First-principles data

HISS gives the (Li_{Ga} + Al_{Ga}) complex in gallium nitride (net spin 3 μB at charge +1 and 2 μB at charge 0) (remark: the same atoms are lower as another defect; the spin is unsure; this method missed its lab check) a (+/0) charge transition level above the VBM of 0.41 eV and a (+/0) charge transition level below the CBM of 3.65 eV.
r²SCAN+rVV10 with HSE06 band edges predicts that the Ti_{i} defect in stibnite (antimony sulfide) (remark: a lower state may be missing; less sure for a partly filled d or f shell) has a (4+/3+) charge transition level above the VBM of 0.99 eV and a (4+/3+) charge transition level below the CBM of 0.84 eV.